Calculated properties

the second transition state in the aqueous cleavage of the Si-N bond of Si(NH2)3-N(CH3)2 (a cluster model of SiCN) by water (helped by H3PO4), 3 further explicit waters, etchant at 1 mol/L, associative path; at this point: 2 H transfers | ωB97M-V/SMD//B3LYP-D4 | Si-N WBO (bond to leaving group) 0.45 | net atomic charge of the silicon centre from intrinsic atomic orbitals 1.74 e | leaving-nitrogen IAO charge -0.48 e
transition state of the second step of aqueous silicon–nitrogen bond cleavage by H2PO4⁻ in the silicon nitride model compound SiF3–N(SiH3)2, 3 further explicit waters, etchant at 1 mol/L, associative path; at this point: H transfer | ωB97M-V/SMD//B3LYP-D4 | Si-N WBO (bond to leaving group) 0.75 | net atomic charge of the silicon centre from intrinsic atomic orbitals 1.97 e | leaving-nitrogen IAO charge -1.34 e
second Si–N cleavage intermediate of SiF3-NHSiH3 (SiN_x cluster model) in water with HF2⁻ as the attacking species, no further explicit waters, etchant at 1 mol/L, associative path; at this point: adduct | ωB97M-V/SMD//B3LYP-D4 | Si-N WBO (bond to leaving group) 0.40 | net atomic charge of the silicon centre from intrinsic atomic orbitals 2.00 e | leaving-nitrogen IAO charge -0.94 e
second transition state in the aqueous cleavage of the Si-N bond of Si(OH)-NH at a corner of the cage Si4(NH)6, whose other corners bear H (a cluster model of silicon nitride) by H3PO4, 3 further explicit waters, etchant at 1 mol/L, associative path; at this point: Si-N breaks | ωB97M-V/SMD//B3LYP-D4 | Si-N WBO (bond to leaving group) 0.22 | net atomic charge of the silicon centre from intrinsic atomic orbitals 1.78 e | leaving-nitrogen IAO charge -0.98 e
third intermediate in the aqueous cleavage of the Si-N bond of SiF3-NHSiH3 (a cluster model of silicon nitride) by water (helped by H2PO4⁻), 3 further explicit waters, etchant at 1 mol/L, associative path; at this point: adduct | ωB97M-V/SMD//B3LYP-D4 | Si-N WBO (bond to leaving group) 0.44 | net atomic charge of the silicon centre from intrinsic atomic orbitals 1.93 e | leaving-nitrogen IAO charge -0.94 e
second transition state of the Si-N bond-breaking wet-etch reaction between aqueous HCl and Si(OH)3-NHSiH3 (SiN_x cluster model), 3 further explicit waters, etchant at 1 mol/L, its parts already together, associative path; at this point: Si-N breaks | ωB97M-V/SMD//B3LYP-D4 | Si-N WBO (bond to leaving group) 0.18 | net atomic charge of the silicon centre from intrinsic atomic orbitals 1.75 e | leaving-nitrogen IAO charge -0.98 e
the second intermediate in the aqueous cleavage of the Si-N bond of Si(NH2)(OH)2-NH2 (a cluster model of silicon nitride) by H3PO4, 3 further explicit waters, etchant at 1 mol/L, associative path; at this point: adduct | ωB97M-V/SMD//B3LYP-D4 | Si-N WBO (bond to leaving group) 0.47 | net atomic charge of the silicon centre from intrinsic atomic orbitals 1.85 e | leaving-nitrogen IAO charge -0.77 e
second transition state in the aqueous cleavage of the Si-N bond of Si(OH)3-N(SiH3)2 (a cluster model of silicon nitride) by two HF, 3 further explicit waters, etchant at 1 mol/L, its parts already together, associative path; at this point: H transfer | ωB97M-V/SMD//B3LYP-D4 | Si-N WBO (bond to leaving group) 0.72 | net atomic charge of the silicon centre from intrinsic atomic orbitals 1.88 e | leaving-nitrogen IAO charge -1.34 e
second intermediate in the aqueous cleavage of the Si-N bond of Si(NH2)3-NH2 (a cluster model of silicon nitride) by HF with acetic acid, 3 further explicit waters, etchant at 1 mol/L, its parts already together, associative path; at this point: adduct | ωB97M-V/SMD//B3LYP-D4 | Si-N WBO (bond to leaving group) 0.53 | net atomic charge of the silicon centre from intrinsic atomic orbitals 1.79 e | leaving-nitrogen IAO charge -0.79 e | Si–F Wiberg index for the newly created bond 0.50
third transition state in the aqueous cleavage of the Si-N bond of Si(NH2)F2-N(SiH3)2 (a cluster model of silicon nitride) by acid hydrolysis with H3O⁺, 3 further explicit waters, etchant at 1 mol/L, associative path; at this point: H transfer | ωB97M-V/SMD//B3LYP-D4 | Si-N WBO (bond to leaving group) 0.61 | net atomic charge of the silicon centre from intrinsic atomic orbitals 1.92 e | leaving-nitrogen IAO charge -1.21 e
the third intermediate in the aqueous cleavage of the Si-N bond of Si(NH2)2(OH)-NHSiH3 (a cluster model of silicon nitride) by acid hydrolysis with H3O⁺, 3 further explicit waters, etchant at 1 mol/L, associative path; at this point: adduct | ωB97M-V/SMD//B3LYP-D4 | Si-N WBO (bond to leaving group) 0.68 | net atomic charge of the silicon centre from intrinsic atomic orbitals 1.75 e | leaving-nitrogen IAO charge -1.19 e
fourth transition state in the aqueous cleavage of the Si-N bond of SiF3-N(SiH3)2 (a cluster model of silicon nitride) by water (helped by H2SO4), 3 further explicit waters, etchant at 1 mol/L, its parts already together, associative path; at this point: Si-O breaks and 2 H transfers | ωB97M-V/SMD//B3LYP-D4 | Si-N WBO (bond to leaving group) 0.54 | net atomic charge of the silicon centre from intrinsic atomic orbitals 1.99 e | leaving-nitrogen IAO charge -1.09 e